Simulation summary

| formula | space group | case | method | remark | result |
|---|---|---|---|---|---|
| N-substituted TaSi2(10-12) (Si-terminated, one Si → N, site depth 1.9 Å) | - | off-site relaxation of N | rev-vdW-DF2 | this method missed its lab check on pure metals | substitution energy E_sub with NH3 gas minus 3/2 H2 as the N reservoir and solid Si as the Si reservoir 1.98 eV; segregation energy E_seg with respect to the same type of site at a depth of 4.2 Å (negative if this site is favoured) -0.93 eV |
| monoclinic HfO2 | - | substitutional C impurity at the O site paired with a substitutional F impurity at the O site (C_O–F_O), lowest-energy configuration for each charge state | HSE06 | the pair may not be bound; an unsure charge correction; not checked against measurements | pressure coefficient of the (+4/+2) transition level relative to the valence band maximum 2 meV/GPa; pressure coefficient of the depth of the (+4/+2) charge transition level below the conduction band edge -2 meV/GPa |
| In-Ga-Zn oxide (amorphous, 2:1:1 metal atomic ratio) | - | O atom (bonded to 1 In, 1 Ga and 2 Zn; 2.95 Å from the defect) at an O vacancy holding one H (charge -1; as H on metal; the missing O was bonded to 1 Ga and 2 Zn; nearest metals Zn at 1.6 Å, Ga at 1.6 Å, Zn at 2.2 Å, Zn at 2.6 Å and In at 3.3 Å) | HSE06 on r2SCAN geometries | such values missed their lab check; a learned potential made the glass; the structure isn't a minimum in HSE06; it may ionize in a larger cell; metals trap two of the electrons, and in HSE06 such forms are almost never as stable as charge +1 | C_Q (e²qQ/h) of ¹⁷O 2.83 MHz |
| clean a-InGaZnO4 slab | - | Ga atom (in C2H6Ga; bonded to 2 C, and to 2 O of the surface) of reacted GaMe3 (split into C2H6Ga (on O) and CH3 (on Ga)), adsorbate coverage of 0.86 per nm² | r2SCAN ΔSCF on r2SCAN+rVV10 geometries | its lab check passed, but had no case like this; one small patch, and a learned potential made the glass; its calibration, in a metal, may not carry over; other products may be lower | Ga 2p3/2 core-electron binding energy (CEBE) from the adsorbate-free substrate's vacuum level on a scale anchored to one measured line 1123.01 eV |
| the gas-phase dissociation Ir(EtCp)(CO)2 → Ir(EtCp)(CO) + CO | - | - | B2GP-PLYP-D3(BJ)//ωB97X-D3(BJ) | not checked against measurements; a ground state's spin is unsure | bond dissociation energy (BDE) at 0 K 3.22 eV |
| gas-phase reaction AsH2Ph → AsH + C6H6 | - | - | transition-state theory on r2SCAN-D4//PBE0-D3(BJ) | not checked against measurements; the program warned about an electronic state; the products need a change of spin | log10 k∞ (s⁻¹) at 200 °C -6.9; log10 k∞ (s⁻¹) at 300 °C -3.3; log10 k∞ (s⁻¹) at 400 °C -0.8 |
| amorphous SiO2 with 4.1 OH per nm² | - | reaction C2H5O* + H* → EtOH at a full inhibitor layer of ethanol (bound by EtOH + OH* → C2H5O* + H2O; 3.4 per nm²), 1.45 nm² cell | transition-state theory on r2SCAN+rVV10 | this method missed its lab check on layers' densities and losses; a lower path may exist; one patch of a glass that a learned potential made; the adsorbed product is no minimum; the loss may only thin the layer; the products lie above the transition state; the slab has a lower form | log10 of the net turnover frequency in s⁻¹ at 150 °C, neglecting competing reactions -8.2; log10 of the net turnover frequency in s⁻¹ at 250 °C, neglecting competing reactions -3.4; log10 of the net turnover frequency in s⁻¹ at 350 °C, neglecting competing reactions -0.4; log10 of the net turnover frequency in s⁻¹ at 450 °C, neglecting competing reactions 1.6 |
| H2O2-driven In–P bond oxidation involving H3O⁺ in aqueous medium for a cluster mimicking InP (In(OH)2(H2O)-PH2) | - | 3 extra waters included explicitly, relative to the preassociated etchant at 1 M, multistep oxidation path | ωB97M-V/SMD//B3LYP-D4 | this method missed its lab check; no saddle was found, so a constrained structure stands in for it; includes the metal's uptake of water; the metal may hold too few waters | ΔE‡_elec (separated reactants → TS2, In–O bond formation) -395.2 kJ mol⁻¹ |
| one added water molecule (whole or as two hydroxyls) in amorphous In-Zn oxide (In:Zn = 5:1) | - | at a site beside a void where it rests at charge 0 as two hydroxyls, with O bonded to Zn at 2.00 Å, In at 2.27 Å, In at 2.28 Å, and O bonded to Zn at 2.10 Å, In at 2.20 Å, In at 2.22 Å | r2SCAN | a learned potential made the glass; not checked against measurements, and a related check on crystals missed; one site in one model | energy of the dissociated state (two OH groups) relative to the molecular state -0.79 eV |
| F on O's site in a stack of orthorhombic Hf0.5Zr0.5O2 between W(001) electrodes with 6.0 more O per nm² | - | 2.4 Å from the electrode's outer plane at interface 1, at a site bonded to 1 W + 2 Zr, 7.5×10¹³ per cm² | HSE06 | one site in one model | electrons donated by the defect to the electrode (Bader) 0.49; q_B(F), the net Bader charge -0.80 e |
| antipolar orthorhombic (Pbca) HfO2 with Ce on 12.5% of the cation sites, with the dopants filling adjacent cation planes in turn, normal to the polar phase's c axis | - | no external stress, supercell composition Hf28Ce4O64 | HSE06 on r2SCAN+rVV10 geometries | not checked against measurements | calculated band-gap energy (counting any defect levels) 3.99 eV |
| reaction W((CH3)3CN)2(CH3NCH2)(N(CH3)2)* → W((CH3)3CN)2(N(CH3)2)* + CH3NCH2* on W(110) | - | - | optB88-vdW//rev-vdW-DF2 | the same calculation in rev-vdW-DF2 missed its lab check; the barrier may be too low, as DFT didn't follow the whole path; an earlier saddle may be higher | activation energy from the adsorbed reactant 0.37 eV |
| 3C-SiC | F-43m | Rh on C's site, charge +1, no free-carrier scattering, 1e20 defects/cm³ | PBEsol (partly with r2SCAN force constants) + T-matrix and Boltzmann transport | the same calculation in r2SCAN missed its lab check on dopants that give free carriers; the defect's scattering is probably a little low; from a small supercell, whose images affect the defect strongly | avg. phonon-defect scattering rate (ΔIFC only, f = 2 THz) 0.18 ns⁻¹; avg. phonon-defect scattering rate (ΔIFC only, f = 3 THz) 1.2 ns⁻¹; avg. phonon-defect scattering rate (ΔIFC only, f = 4 THz) 13 ns⁻¹; avg. phonon-defect scattering rate (ΔIFC only, f = 6 THz) 49 ns⁻¹; avg. phonon-defect scattering rate (ΔIFC only, f = 8 THz) 110 ns⁻¹; avg. phonon-defect scattering rate (ΔIFC only, f = 12 THz) 88 ns⁻¹ |
| reaction Al(C2H5)3* → Al(C2H5)2* + C2H5* on Al-terminated θ-CuAl2(001) precovered with 2.2 dmap per nm² | - | 1.83 nm² cell, dmap: 1-dimethylamino-2-propoxide | harmonic transition-state theory on rev-vdW-DF2 | this method missed its lab check on clean surfaces' barriers; the surface itself rearranges; it may split as it lands; the layer rearranges into a higher form than its reference, and a lower one may exist; may be too fast, as any rise to the separated fragments isn't counted | log10 k_fwd (s⁻¹) at 200 °C 1.2; log10 k_fwd (s⁻¹) at 300 °C 3.0; log10 k_fwd (s⁻¹) at 400 °C 4.3 |
| CoSi2 (cobalt silicide) | Fm-3m | fluorite-type structure, in uniaxial strain normal to (100), lateral lattice held | r2SCAN | run without spin, though a magnetic state lies lower at the highest stress; past the first instability in r2SCAN | Cauchy stress at 45% tensile strain 37.2 GPa; Cauchy stress at 48% tensile strain 37.4 GPa; Cauchy stress at 51% tensile strain 37.4 GPa; Cauchy stress at 54% tensile strain 37.2 GPa; Cauchy stress at 57% tensile strain 37.0 GPa; Cauchy stress at 60% tensile strain 36.5 GPa |
| clean GaN(11-20) | - | reaction In(CH3)3(g) → In(CH3)2* + CH3* (dissociative adsorption; In(CH3)2 goes to the N atom and CH3 to the Ga atom) at two bonded surface atoms (bare Ga and bare N), 1.14 nm² cell | transition-state theory on RPBE//r2SCAN+rVV10 | r2SCAN+rVV10 missed its lab check on barriers; a lower path may exist | common logarithm of the barrier-crossing frequency per free site, in s⁻¹, from the gas at 1 Torr and 1100 °C -0.5; log10 of the rate coefficient in s⁻¹ for crossing the barrier out of the adsorbed state at 700 °C 11.7 |
| pristine Ru(0001) | - | reaction Hf(NMe2)4 → C8H23HfN4* + H* (by C-H scission; Hf(NMe2)4 = tetrakis(dimethylamido)hafnium) at a full inhibitor layer of methanethiol (bound by MeSH → CH3S* + ½ H2; 6.3 per nm²), 1.57 nm² supercell | rev-vdW-DF2//r2SCAN+rVV10 | not checked against measurements | energy of the transition state with respect to the separated reactants 1.51 eV; activation barrier relative to the adsorbed state 2.09 eV; ΔE_TS, inhibited minus uninhibited surface, each at its best site 4.34 eV; energy change of reaction from isolated reactants to adsorbed products 0.82 eV |
| InP | F-43m | Sb on In's site at the intrinsic stacking fault on (111), charge 0, relative to its site in the bulk | r2SCAN (VASP) | not checked against measurements | segregation energy in a hexagonally stacked layer 0.4 Å from the fault centre towards the cation face -0.103 eV; segregation energy E_seg (negative if favourable) in locally hexagonal stacking, 3.0 Å from the fault centre on the anion-face side -0.026 eV; relative energy of the site with local cubic stacking 3.9 Å from the fault midplane on the cation-face side -0.070 eV; relative energy of the site with local cubic stacking 10.7 Å from the fault midplane on the cation-face side -0.002 eV |
| Ti-Cu compound TiCu4 | Pnma | structure optimized with r2SCAN, axes chosen so that c > a > b | r2SCAN | - | Sharvin conductance per unit area through the (111) plane 0.507 ×10¹⁵ S/m² |
| gas-phase dissociative electron attachment e⁻ + nBuNH2 → CH3CH2CH2CHNH2⁻ + H | - | parent molecule: butylamine | CCSD(T)//ωB97X-D3(BJ) | not checked against measurements | minimum energy thermochemically required for the reaction at 0 K 4.17 eV |
| gas-phase dissociative electron attachment e⁻ + AcOMe → CH3OC(O)CH2 + H⁻ | - | parent molecule: methyl acetate | ωB97M-V//ωB97X-D3(BJ) | not checked against measurements | minimum energy thermochemically required for the reaction at 0 K 3.42 eV |
| In-Ga-Zn oxide (amorphous, 10:1:1 metal atomic ratio) | - | O atom (bonded to 4 In; 2.91 Å from the defect) at interstitial H (charge +1; as a hydroxyl; nearest metals In at 2.5 Å, In at 2.7 Å, Ga at 2.7 Å, In at 2.8 Å and In at 2.9 Å) | LAK on r2SCAN geometries | such values missed their lab check; a learned potential made the glass; includes a lasting rearrangement of the glass | C_Q (e²qQ/h) of ¹⁷O 1.45 MHz |
| gas-phase reaction Si3H8 → Si(SiH3)2 + H2 | - | - | r2SCAN-D4//PBE0-D3(BJ) | the same calculation in ωB97M-V missed its lab check; the saddle lies below the separated products | ΔH‡_298K for a single step 188.6 kJ mol⁻¹ |
| a-Al2O3 (7.2 OH/nm²) | - | N atom (bonded to 2 C and Si; accepting an H bond from O) of intact adsorbed SiMe2(NMe2)2, adsorbate coverage of 0.90 per nm² | HSE06 ΔSCF on r2SCAN+rVV10 geometries | its lab check passed, but had no case like this; one small patch, and a learned potential made the glass; the surface is metastable, as it has a lower form | N 1s core-electron binding energy (CEBE) from the adsorbate-free substrate's vacuum level on a scale anchored to one measured line 404.66 eV |